DFT results

| compound | symmetry | case | theory | formation energy [eV] |
|---|---|---|---|---|
| Ga3Al3P4Sb2 | #8 | neutral native Ga interstitial, 36-atom supercell, elemental reference states | r2SCAN meta-GGA | 3.18 |